Computed values

formula; symmetry; theory; computed bandgap [eV]
Th2H2TeSe2; R-3m; HSE06; 3.04